[r2SCAN+rVV10] iPrOH adsorbed on amorphous SiO2 with 4.1 F per nm², molecular adsorption, coverage 0.69 nm⁻² (remark: one small patch, and a learned potential made the glass; the surface is metastable, as it has a lower form): energy cost of deforming the surface to its adsorbed geometry = 0.09 eV, distortion energy of the adsorbate, E_dist,ads = 0.01 eV, interaction energy (E_int) of the distorted fragments, adsorbate and surface = -0.67 eV, non-local van der Waals contribution to the adsorption energy = -0.32 eV